Simulation summary

Task: estimate the PBE result for the neutral O vacancy (next to 1 Si) in Sn$_3$SiO$_8$ (C2/m) (36 atoms per supercell).
Answer: maximum atomic displacement in the host lattice 0.392 Å

Task: estimate the r2SCAN result for a neutral N interstitial in Pd (Fm-3m) (27-atom cell).
Answer: maximum atomic displacement in the host lattice 0.054 Å

Q: What does PBEsol give for neutral H at an interstitial site in InGa$_2$Al$_3$N$_6$ (P3m1) (36 atoms per supercell)?
A: The maximum atomic displacement in the host lattice is 0.548 Å.

Q: What does LDA give for neutral Li at an interstitial site in MgZnO$_2$ (P3m1) (36-atom supercell at +1.5% (0001) epitaxial strain)?
A: The maximum atomic displacement in the host lattice is 0.181 Å.

Task: estimate the PBEsol result for neutral interstitial Ni in half-Heusler titanium nickel tin (24 atoms per supercell).
Answer: maximum atomic displacement in the host lattice 0.050 Å

Task: estimate the r2SCAN result for neutral interstitial C (C<sub>i</sub>) in W<sub>2</sub>NbHfC<sub>3</sub> (R3m) (28-atom cell).
Answer: maximum atomic displacement in the host lattice 0.148 Å

Q: What does PBEsol give for a neutral H interstitial in W2B (I4/mcm) (24-atom cell)?
A: The maximum atomic displacement in the host lattice is 0.049 Å.

Q: What does PBEsol give for a neutral O interstitial in YGe2NbO8 (I-4) (24-atom cell)?
A: The maximum atomic displacement in the host lattice is 0.537 Å.

Q: What does PBE give for a neutral N interstitial in AlB2N3 (Cmc21) (48-atom cell)?
A: The maximum atomic displacement in the host lattice is 0.552 Å.

Q: What does PBE give for a neutral Cl vacancy (site 1 of 2) in Rb2CaSnCl6 (R3) (30-atom cell)?
A: The maximum atomic displacement in the host lattice is 0.857 Å.

Task: estimate the PBE+D3(BJ) result for neutral interstitial Te in In$_2$Ga$_2$Se$_3$Te (P3m1) (32 atoms per supercell).
Answer: maximum atomic displacement in the host lattice 3.209 Å

Q: What does PBE give for neutral interstitial S in Sn$_2$S$_3$Se (Ima2) (24 atoms per supercell)?
A: The maximum atomic displacement in the host lattice is 1.194 Å.

Task: estimate the PBEsol result for neutral Li at an interstitial site in SrCaTi$_2$O$_6$ (I$\bar{4}$2m) (40 atoms per supercell).
Answer: maximum atomic displacement in the host lattice 0.541 Å

Task: estimate the PBEsol result for neutral Cu at an interstitial site in H$_6$AlO$_4$Cl (C2/c) (48 atoms per supercell).
Answer: maximum atomic displacement in the host lattice 0.575 Å

Task: estimate the PBEsol result for a neutral H interstitial in Ba2LaCu2TaO8 (P4/mmm) (28-atom cell).
Answer: maximum atomic displacement in the host lattice 0.143 Å

Task: estimate the PBEsol result for neutral H at an interstitial site in GaAlN$_2$ (Pmc2$_1$) (32 atoms per supercell).
Answer: maximum atomic displacement in the host lattice 0.043 Å